First-principles data

According to MS2, Zr2P3I3 (space group Pm, no. 6) has a density of states within about 0.2 eV of the Fermi level of 0.199 states/eV per atom.